Calculated properties

compound	space group	functional	remark	mixing energy relative to Bi$_{2}$O$_{2}$Te and Bi$_{2}$O$_{2}$S in the I4/mmm structure [meV atom⁻¹]
Bi4O4TeS	Cmmm	hybrid DFT (HSE06)	doubtful: the cell and its end members may not have kept one structure	22.02